Calculated properties

- Rh2BiSb (space group Pmn21): r²SCAN+rVV10 volumetric mass density 11.53 g/cm^3, energy relative to competing phases 8 meV per atom, cohesive energy of the solid 4.61 eV/atom, Fermi-level density of states 0.37 per eV per atom
- MnPtI4 (space group No. 132): r²SCAN+U+rVV10 volumetric mass density 5.06 g/cm^3, energy relative to competing phases 167 meV per atom
- Bi4Ge3O12 (space group I-43d): DFT (PBEsol) volumetric mass density 7.15 g/cm^3, energy relative to competing phases -11 meV per atom; vs experimental value: density 7.13 g/cm³ (cubic)
- NaSrScZrZn6 (space group No. 160): r²SCAN+rVV10 volumetric mass density 4.80 g/cm^3, cohesive energy of the solid 2.59 eV/atom, Fermi-level density of states 0.579 per eV per atom